First-principles data

| Formula | Space group | System | Method | Remark | Result |
|---|---|---|---|---|---|
| gas-phase reaction WHCl5 + H2 → WH2Cl4 + HCl | - | - | PBE0-D3(BJ)//ωB97X-D3(BJ) | the same calculation in ωB97M-V missed its lab check on transition metals' reaction enthalpies | enthalpy change from reactants to products at 298 K 22.8 kJ/mol |
| monoclinic HfO2 | P21/c | Si on Hf's site next to Zr on Hf's site, charge -1, spin 1/2, about C1 symmetry, nucleus: Zr with 7 O at 2.09 to 2.22 Å, part of the defect, 3.33 Å from the atom with the most spin | PBEsol on HSE06 geometries | the isotropic part lacks core polarization | ⁹¹Zr anisotropic hyperfine coupling constant b (A∥ = a + 2b) 0.45 MHz |
| aqueous reaction H3PO4 + Y(OH)2(OYF2(H2O))(H2O) → YF2(OP(O)(OH)2)(H2O) + Y(OH)3(H2O) | - | undissociated molecules at 1 mol/L in pure water, no explicit solvent | r²SCAN-D4/SMD//B3LYP-D4 | checked against only a few measurements | reaction Gibbs energy Δ_rG at 25 °C -20.8 kJ/mol |
| α-Al2O3 | #167 | H-Zn pair (H_{i}–Zn_{Al}), charge +2, spin 1, about C1 symmetry, nucleus: O with 3 Al at 1.88 to 2.00 Å, 2.72 Å from the atom with the most spin | DD-PBE0 on HSE06 geometries | - | ¹⁷O isotropic hyperfine coupling constant -29.4 MHz; axial component of the ¹⁷O hyperfine tensor, (A∥ − A_iso)/2 -62.2 MHz; nuclear quadrupole coupling constant of ¹⁷O -13.1 MHz; N↑ − N↓ in the atom's Voronoi cell 0.806 electrons |
| reaction of [Zr(OH)4(H2O)2] with C6H9NO6 in water to give [Zr(C6H6NO6)(OH)(H2O)3] and 2 H2O | - | ligand, in any protonation state: nitrilotriacetate | ωB97M-V/SMD//B3LYP-D4 with 12 explicit outer waters | not checked against measurements, and ωB97M-V/SMD's mean absolute error on binding constants is 2.5 log units; a structure keeps a stray imaginary mode | log_10 K (25 °C) 21.9; standard free energy of reaction (ΔG°_r, 25 °C) -125.2 kJ/mol |
| PbF2 in its bulk form | Fm-3m | etch reaction PbF2(s) + H2(g) → PbHF(g) + HF(g) | r²SCAN+rVV10 | - | overall reaction energy per atom removed 3.83 eV |
| TaCl5 on fluorinated β-phase Ga2O3(010) with terminal and bridging F densities of 2.9 and 8.7 nm⁻² | - | coverage 0.73 per nm², intact | r²SCAN+rVV10 | the surface is metastable, as it has a lower form | shortest Cl-Ga bond length between adsorbate and surface 2.40 Å; shortest Ta-F bond length between adsorbate and surface 2.01 Å; largest-magnitude change in Ta-Cl bond length on adsorption (signed) 0.252 Å |
| α-cristobalite SiO2(101) surface with 4.9 single silanol groups per nm² | - | band of the Si-O stretch of OH bonded to Si (mixed with the motion of the slab's own bonds; bend of OH bonded to Hf and Si; 5 modes per cell) at the reacting site after the step O-H* + Hf(OMe)4 → O-Hf(OMe)3* + MeOH, 1.6 nm² cell | GGA-PBEsol | not checked against measurements; the product may have lower forms; rough, from few k-points | total in-plane IR intensity per cell (both components added) 470 km/mol |
| reaction NiCp2* → Ni(Cp)* + (Cp)* on Ni/Si-terminated NiSi(111) precovered with 3.9 I per nm² | - | 1.54 nm² cell | RPBE//rev-vdW-DF2 | the layer rearranges into a higher form than its reference, and a lower one may exist; any barrier to entering the layer is left out; DFT didn't follow the whole path | E_a,app (from the gas-phase reactant) 2.14 eV |
| reaction Ru(CH3)Cp(CO)2* → RuCp(CO)2* + CH3* on Ru(0001) precovered with 7.5 CO per nm² | - | 1.59 nm² cell | rev-vdW-DF2 | this method missed its lab check on clean surfaces' barriers | activation energy from the adsorbed reactant 0.49 eV; E_a,app (from the gas-phase reactant) -2.05 eV; ΔE_a,app (covered − clean), with gas-phase reference states 0.34 eV |
| reaction Al(C2H5)2(EtCp)* → Al(C2H5)2* + (EtCp)* on Al/Ir-terminated IrAl(110) | - | - | harmonic transition-state theory on RPBE//rev-vdW-DF2 | an adsorbate's ring lies on the surface, and has nearly left its metal | log10(k_f/s⁻¹) at 200 °C 6.3; log10(k_f/s⁻¹) at 300 °C 7.5; log10(k_f/s⁻¹) at 400 °C 8.4 |
| wurtzite AlN alloyed with Mg and Hf at 8.33% and 8.33% of the cation sites, respectively | - | (0001) film at -3% biaxial strain, one quasi-random Al40Mg4Hf4N48 cell, uniform polarization reversal through the layered hexagonal structure | r²SCAN+rVV10 | - | cell volume per cation at the saddle point 19.19 Å^3; c/a (TS) 1.523; calculated VBM–CBM gap (at the transition state) 2.50 eV |
| gaseous ZrOF2 | - | name: difluorooxozirconium | binary-encounter-Bethe (BEB) theory on G0W0 levels//ωB97X-D3(BJ) | not checked against measurements | 100 eV total electron ionisation (EI) cross-section 8.35 Å²; 200 eV total electron ionisation (EI) cross-section 7.38 Å²; 500 eV total electron ionisation (EI) cross-section 4.73 Å²; 1000 eV total electron ionisation (EI) cross-section 2.97 Å² |
| amorphous mixed oxide of indium, gallium and zinc in the atomic proportions 2:3:1 | - | Ga atom (bonded to 4 O; 3.20 Å from the defect) at interstitial H (charge -1; as a hydroxyl; nearest metals Zn at 2.3 Å, Ga at 2.5 Å, In at 2.7 Å, In at 3.0 Å and Ga at 3.1 Å) | LAK on r²SCAN geometries | such values missed their lab check; a learned potential made the glass; it may ionize in a larger cell; metals trap two of the electrons, and in HSE06 such forms are almost never as stable as charge +1; includes a lasting rearrangement of the glass | ⁷¹Ga quadrupolar coupling constant C_Q -8.9 MHz |
| Cr_i in amorphous InGaZnO4 | - | charge +3, Fermi level at mid-gap, mean over cells' lowest sites | HSE06 on r²SCAN geometries | not checked against measurements; a learned potential made the glass | solution energy relative to a free Cr atom -7.98 eV |
| reaction SiH3Cl* → SiH3* + Cl* on Si-terminated Mo3Si(110) precovered with 3.7 PF3 per nm² | - | 1.35 nm² cell | harmonic transition-state theory on rev-vdW-DF2 | this method missed its lab check on clean surfaces' barriers; the layer rearranges into a higher form than its reference, and a lower one may exist | log10(k_f/s⁻¹) at 200 °C 8.6; log10(k_f/s⁻¹) at 300 °C 9.3; log10(k_f/s⁻¹) at 400 °C 9.8; log₁₀(k_−1/s⁻¹), reverse step, per site with θ = 1 for each reacting adsorbate, T = 300 °C 8.4; log10 of the reactive sticking probability at 300 °C, assuming no blocking by the layer -0.5 |
| interstitial oxygen near the interfaces of SiO2 on the polar basal faces of 4H-SiC | - | 7.2 Å into the 4H-SiC from interface 1, the Si face, (0001), of 4H-SiC against SiO2, bonded to 1 C + 2 Si at charge +2, bonded to 4 Si at charge -2 | r²SCAN | one site in one model; one charge is only metastable; the same calculation in HSE06 missed its lab check | (0/-1) charge transition level above the VBM of 4H-SiC 3.52 eV |
| gaseous SiH3(OCH2CF3) | - | name: (2,2,2-trifluoroethoxy)silane | G0W0@ωB97X-D3(BJ)//ωB97X-D3(BJ) | - | IE of occupied level 1, numbered from the top with degenerate levels merged 11.6 eV; IE of occupied level 2, numbered from the top with degenerate levels merged 12.3 eV; IE of occupied level 3, numbered from the top with degenerate levels merged 13.4 eV; IE of occupied level 4, numbered from the top with degenerate levels merged 15.2 eV; IE of occupied level 5, numbered from the top with degenerate levels merged 15.4 eV; IE of occupied level 6, numbered from the top with degenerate levels merged 15.7 eV |
| wurtzite GaN | - | F-Mn pair (F_{i}–Mn_{Ga}), in its lowest form at each charge | HSE | not checked against measurements | CTL (0/-1) referenced to the valence band edge, cell volume changed hydrostatically by -1.5% 1.142 eV; CTL (0/-1) referenced to the valence band edge, cell volume changed hydrostatically by +1.5% 1.060 eV; thermodynamic transition level ε(0/-1) relative to the valence band maximum under -2% biaxial strain in the (001) plane 1.190 eV; thermodynamic transition level ε(0/-1) relative to the valence band maximum under +2% biaxial strain in the (001) plane 0.878 eV; ε(0/-1) − E_VBM for the lowest-energy orientation under [100] uniaxial stress at -1% strain 1.089 eV; ε(0/-1) − E_VBM for the lowest-energy orientation under [100] uniaxial stress at +1% strain 1.041 eV |
| amorphous Si28B6P4O75 (BPSG, 3 B : 2 P : 14 Si) | - | reaction Si-O + H2S → Si-SH + H-O of one molecule with one Si-O bond, at one 1.62 Å bond picked for a low transition state, with the attacked Si bonded to 4 O, and the leaving O to 2 Si at an angle of 144° to the bond, in the product | r²SCAN+rVV10 | the glass is a bond-switching model | distance of the departing oxygen atom from the attacked silicon atom 2.56 Å; distance from the molecule-derived S to the attacked Si site 2.11 Å; separation of the migrating hydrogen from the molecule-derived sulfur 3.57 Å; internuclear distance r from the migrating H to the leaving-group O 0.97 Å |
| HfN | Fm-3m | free-standing 2.93 nm thick (100) film, 13 atomic layers, 300 K, current along [011] | RPBE on rescaled r²SCAN geometries | not checked against measurements | ballistic conductance per unit width for a Fermi level shift of -0.2 eV 35.6 G₀/nm; ballistic conductance per unit width for a Fermi level shift of -0.1 eV 36.8 G₀/nm; ballistic conductance per unit width for a Fermi level shift of +0.1 eV 38.4 G₀/nm; ballistic conductance per unit width for a Fermi level shift of +0.2 eV 39.9 G₀/nm |
| the aqueous cleavage of the Si-O bond of Si(OSiH3)(OH)2-OH (a cluster model of SiO2) by water (helped by H3PO4) | - | 3 further explicit waters, etchant at 1 mol/L, associative path | PBE0-D3(BJ)/SMD//B3LYP-D4 | this method missed its lab check; the change with temperature is unreliable | lg(k/s⁻¹) per bond from Eyring theory at 80 °C and c(etchant) = 1 mol/L -0.4; lg(k/s⁻¹) per bond from Eyring theory at 160 °C and c(etchant) = 1 mol/L 0.0 |
| diamond-cubic Ge | #227 | H-vacancy pair (H_{i}–V_{Ge}), at the measured lattice, charge 0, spin 1/2, about Cs symmetry, nucleus: Ge with 3 Ge at 2.46 to 2.48 Å and 1 H at 2.75 Å, with the most spin | HSE | probably depends on the cell's size; sensitive to the k-mesh; rough, as it's sensitive to the k-mesh; the isotropic part lacks core polarization | isotropic hyperfine coupling A_iso of the ⁷³Ge nucleus -169 MHz; ⁷³Ge axial hyperfine parameter b (defined by A∥ = a + 2b) -15.8 MHz |
| bromellite (BeO) | - | Li-F pair (Li_{Be}–F_{O}), in its lowest form at each charge | HSE | the pair may not be bound; not checked against measurements | V_rel (q = -2, E_F = VBM) 14.9 Å^3; V_rel (q = -2, E_F = CBM) -1.1 Å^3; gradient of formation energy against tensile biaxial strain, (001) plane, charge -2, p-type limit (E_F at VBM) -380 meV/%; rate of change of the formation energy with uniaxial-stress tensile strain along [100], q = -2, Fermi energy at the valence band edge, lowest value over orientations -166 meV/%; strain coefficient of the formation energy (tension positive) for uniaxial loading along [100] with free lateral relaxation, most positive over orientations, charge -2, Fermi level at E_V -98 meV/% |